Calculated properties

transition-state theory on r²SCAN+rVV10 gives the reaction C5H7N2* + H2 → IMe + H* at a full inhibitor layer of 1,3-dimethylimidazol-2-ylidene (bound by IMe → C5H7N2* + ½ H2; 3.4 per nm²) on Cu (111), bare (A = 1.48 nm², P = 10 Pa) (remark: this method missed its lab check on layers' densities and losses; a higher saddle may lie on the way) an activation energy for reaction out of the adsorbed state from the Arrhenius equation at 250 °C of 0.66 eV, a base-10 logarithm of the Arrhenius A factor for reaction from the adsorbed precursor state in s⁻¹ at 250 °C of 10.4, a decadic logarithm of the rate coefficient in s⁻¹ for reaction out of the adsorbed state at 250 °C of 4.0, a log kb (base 10, backward reaction, s⁻¹) at 250 °C of 0.5 and a log10 of the reaction probability per surface collision at 250 °C of -8.6. transition-state theory on rev-vdW-DF2//r²SCAN+rVV10 predicts that the reaction Ru(EtCp)2 → C14H17Ru* + H* (by C-H scission; Ru(EtCp)2 = bis(ethylcyclopentadienyl)ruthenium) at a full inhibitor layer of 1,3-diisopropylimidazol-2-ylidene (bound by IiPr → C9H15N2* + ½ H2; 1.9 per nm²) on Ru (0001), bare (A = 1.57 nm², P = 10 Pa) (remark: not checked against measurements; with estimated vibrations) has an activation energy for reaction out of the adsorbed state from the Arrhenius equation at 250 °C of 1.05 eV, a decadic logarithm of the rate coefficient in s⁻¹ for reaction out of the adsorbed state at 250 °C of 2.7, a log kb (base 10, backward reaction, s⁻¹) at 250 °C of 9.0 and a log10 of the reaction probability per surface collision at 250 °C of -11.1. transition-state theory on r²SCAN+rVV10 gives the reaction MoO2Cl2 → MoO2Cl* + Cl* at a full inhibitor layer of aniline (bound by aniline → C6H6N* + ½ H2; 3.0 per nm²), less one molecule per cell, on bare Rh(111) (0.99 nm² cell, gas at 10 Pa) (remark: not checked against measurements; r2SCAN+rVV10's magnetism here may be an artefact; with estimated vibrations) an activation energy for reaction out of the adsorbed state from the Arrhenius equation at 400 °C of 1.01 eV, a base-10 logarithm of the Arrhenius A factor for reaction from the adsorbed precursor state in s⁻¹ at 400 °C of 13.2, a decadic logarithm of the rate coefficient in s⁻¹ for reaction out of the adsorbed state at 400 °C of 5.6, a log kb (base 10, backward reaction, s⁻¹) at 400 °C of 12.4 and a log10 of forward reaction events per site per second at 400 °C, disregarding the reverse reaction of 4.1. transition-state theory on optB88-vdW//r²SCAN+rVV10 predicts that the reaction [C2H5O]* + MoF6 → F* + [C2H5O]MoF5* at a full inhibitor layer of ethanol (bound by EtOH → C2H5O* + ½ H2; 6.7 per nm²), less one molecule per cell, on bare W(110) (1.48 nm² cell, gas at 10 Pa) (remark: not checked against measurements; each molecule is taken to wait as the bound ion; from a constrained structure, not a true saddle; other bonds change too; the adsorbed precursor is ionized, so this holds only at about one per cell; the reference layer relaxed to a lower form; the top is only an upper limit; the top may be a constrained point on the way into the layer; with estimated vibrations) has an activation energy for reaction out of the adsorbed state from the Arrhenius equation at 400 °C of 1.08 eV and a decadic logarithm of the rate coefficient in s⁻¹ for reaction out of the adsorbed state at 400 °C of 4.2. transition-state theory on rev-vdW-DF2//r²SCAN+rVV10 predicts that the reaction WF5* + H2 → WHF4* + HF on Cu2O(100) surface with 5.6 bridging OH per nm² (a model of copper's native oxide), on which O-H* + WF6 has given O-WF5* + HF, carrying that product (A = 1.43 nm², P = 10 Pa) (remark: not checked against measurements; the path was followed in a higher electronic state) has an activation energy for reaction out of the adsorbed state from the Arrhenius equation at 250 °C of 1.57 eV, a decadic logarithm of the rate coefficient in s⁻¹ for reaction out of the adsorbed state at 250 °C of -5.0, a log kb (base 10, backward reaction, s⁻¹) at 250 °C of 9.5, a −kB d ln k_des/d(1/T) of the gaseous product at 250 °C of 0.37 eV, a common logarithm of k_des in s⁻¹ for the volatile product at 250 °C of 11.6 and a log10 of the reaction probability per surface collision at 250 °C of -18.1. transition-state theory on HSE06-D3(BJ)//r²SCAN+rVV10 predicts that the reaction Ru(dmbd)(CO)3 → Ru(dmbd)(CO)2* + CO (Ru(dmbd)(CO)3 = tricarbonyl(2,3-dimethylbutadiene)ruthenium) on (0001) surface of β-Si3N4 bearing 6.0 Si-H bonds and 6.0 NH groups per square nanometer (A = 1.50 nm², P = 10 Pa) (remark: r2SCAN+rVV10 missed its lab check on sticking probabilities) has an activation energy for reaction out of the adsorbed state from the Arrhenius equation at 250 °C of 2.11 eV, a decadic logarithm of the rate coefficient in s⁻¹ for reaction out of the adsorbed state at 250 °C of -6.1, a log kb (base 10, backward reaction, s⁻¹) at 250 °C of 8.6 and a log10 of the reaction probability per surface collision at 250 °C of -18.2. transition-state theory on rev-vdW-DF2//r²SCAN+rVV10 gives the reaction Mo(NMe2)3* + H2 → MoH(NMe2)2* + HNMe2 on amorphous HfO2 surface with 6.7 OH groups per nm² after tetrakis(dimethylamido)molybdenum reacts with O-H* to form O-Mo(NMe2)3* and release dimethylamine (A = 1.19 nm², P = 10 Pa) (remark: not checked against measurements; one patch of a glass that a learned potential made; the precursor's own reaction is doubtful) an activation energy for reaction out of the adsorbed state from the Arrhenius equation at 250 °C of 0.72 eV, a decadic logarithm of the rate coefficient in s⁻¹ for reaction out of the adsorbed state at 250 °C of 4.3, a log kb (base 10, backward reaction, s⁻¹) at 250 °C of 7.7, a −kB d ln k_des/d(1/T) of the gaseous product at 250 °C of 0.48 eV, a common logarithm of k_des in s⁻¹ for the volatile product at 250 °C of 12.5 and a log10 of the reaction probability per surface collision at 250 °C of -9.2. transition-state theory on optB88-vdW//r²SCAN+rVV10 predicts that the reaction [C6H5O3P]H* + MoCl5 → [C6H5O3P]MoCl4* + HCl at a full inhibitor layer of phenylphosphonic acid (bound by PhPO3H2 + OH* → PC6H6O3* + H2O; 3.6 per nm²) on amorphous Al2O3 film surface with an areal OH density of 7.2/nm² (A = 1.11 nm², P = 10 Pa) (remark: not checked against measurements; one patch of a glass that a learned potential made; the slab has a lower form; with estimated vibrations) has an activation energy for reaction out of the adsorbed state from the Arrhenius equation at 400 °C of 2.04 eV, a decadic logarithm of the rate coefficient in s⁻¹ for reaction out of the adsorbed state at 400 °C of -5.0 and a log10 of the reaction probability per surface collision at 400 °C of -14.8. transition-state theory on rev-vdW-DF2//r²SCAN+rVV10 predicts that the reaction [C10H22Si]H* + RuO4 → [C10H22Si]ORuO2(OH)* at a full inhibitor layer of (dimethylamino)dimethyl(octyl)silane (bound by SiMe2(nOct)(NMe2) + H* → SiC10H23* + C2H7N; 2.8 per nm²), less one molecule per cell, on amorphous SiO2 with 4.1 OH per nm² (1.45 nm² cell, gas at 10 Pa) (remark: not checked against measurements; one patch of a glass that a learned potential made; the reference layer relaxed to a lower form; the slab has a lower form; with estimated vibrations) has an activation energy for reaction out of the adsorbed state from the Arrhenius equation at 250 °C of 0.85 eV, a decadic logarithm of the rate coefficient in s⁻¹ for reaction out of the adsorbed state at 250 °C of 4.3, a log kb (base 10, backward reaction, s⁻¹) at 250 °C of 0.5 and a log10 of the reaction probability per surface collision at 250 °C of -9.2. transition-state theory on rev-vdW-DF2//r²SCAN+rVV10 gives the reaction [C11H19O2]* + Mo(CO)6 → [C11H19O2]Mo(CO)5* + CO at a full inhibitor layer of 2,2,6,6-tetramethyl-3,5-heptanedione (enol) (bound by Hthd → C11H19O2* + ½ H2; 1.7 per nm²), less one molecule per cell, on bare TiN(100) (1.78 nm² cell, gas at 10 Pa) (remark: not checked against measurements; a lower path may exist; from a constrained structure, not a true saddle; its electronic state is in doubt; with estimated vibrations) an activation energy for reaction out of the adsorbed state from the Arrhenius equation at 250 °C of 3.87 eV, a decadic logarithm of the rate coefficient in s⁻¹ for reaction out of the adsorbed state at 250 °C of -24.2 and a log10 of the reaction probability per surface collision at 250 °C of -32.8. transition-state theory on rev-vdW-DF2//r²SCAN+rVV10 gives the reaction Ru(CO)3(dmbd·H)* + H2 → RuH(CO)3* + dmbd·H2 on amorphous WO3 with 4.1 OH per nm² (a model of tungsten's native oxide), carrying the product of O-H* + Ru(dmbd)(CO)3 → O-Ru(CO)3(dmbd·H)* (A = 1.46 nm², P = 10 Pa) (remark: not checked against measurements; a higher saddle may lie on the way; one patch of a glass that a learned potential made) an activation energy for reaction out of the adsorbed state from the Arrhenius equation at 250 °C of 1.16 eV, a decadic logarithm of the rate coefficient in s⁻¹ for reaction out of the adsorbed state at 250 °C of 1.0, a log kb (base 10, backward reaction, s⁻¹) at 250 °C of 7.1 and a log10 of the reaction probability per surface collision at 250 °C of -11.9. transition-state theory on optB88-vdW//r²SCAN+rVV10 predicts that the reaction C4H9S* + H2O → BuSH + OH* at a full inhibitor layer of butanethiol (bound by BuSH + OH* → C4H9S* + H2O; 5.7 per nm²) on wurtzite CoO(0001) with 5.7 bridging OH per nm² (a model of cobalt's native oxide) (1.40 nm² cell, gas at 10 Pa) (remark: r2SCAN+rVV10 missed its lab check on layers' densities and losses; includes a rearrangement of the surface; may be too slow, as its settled product isn't used; this method nearly closes the oxide's gap) has an activation energy for reaction out of the adsorbed state from the Arrhenius equation at 250 °C of 0.16 eV and a decadic logarithm of the rate coefficient in s⁻¹ for reaction out of the adsorbed state at 250 °C of 11.4. transition-state theory on HSE06-D3(BJ)//r²SCAN+rVV10 predicts that the reaction O-H* + HfCl4 → O-HfCl3* + HCl at a full inhibitor layer of bis(dimethylamino)dimethylsilane (bound by SiMe2(NMe2)2 + H* → SiC4H12N* + C2H7N; 2.0 per nm²), less one molecule per cell, on native oxide of molybdenum, modeled as amorphous MoO3 with 4.1 OH per nm² (A = 1.46 nm², P = 10 Pa) (remark: not checked against measurements; an unconfirmed saddle; one patch of a glass that a learned potential made; with estimated vibrations) has an activation energy for reaction out of the adsorbed state from the Arrhenius equation at 250 °C of 0.61 eV, a decadic logarithm of the rate coefficient in s⁻¹ for reaction out of the adsorbed state at 250 °C of 7.2, a log kb (base 10, backward reaction, s⁻¹) at 250 °C of 11.3 and a log10 of the reaction probability per surface collision at 250 °C of -0.1. transition-state theory on rev-vdW-DF2//r²SCAN+rVV10 gives the reaction Ru(tmm)(CO)3 → Ru(tmm)(CO)2* + CO (Ru(tmm)(CO)3 = tricarbonyl(trimethylenemethane)ruthenium) at a full inhibitor layer of (dimethylamino)trimethylsilane (bound by SiMe3(NMe2) + H* → SiC3H9* + C2H7N; 3.4 per nm²), less one molecule per cell, on Si(100)(2×1) saturated with one OH/H pair per dimer (all OH on one side of the row) (A = 1.18 nm², P = 10 Pa) (remark: not checked against measurements; from a constrained structure, not a true saddle; with estimated vibrations) an activation energy for reaction out of the adsorbed state from the Arrhenius equation at 250 °C of 2.04 eV, a decadic logarithm of the rate coefficient in s⁻¹ for reaction out of the adsorbed state at 250 °C of -6.4, a log kb (base 10, backward reaction, s⁻¹) at 250 °C of 11.1 and a log10 of the reaction probability per surface collision at 250 °C of -18.3.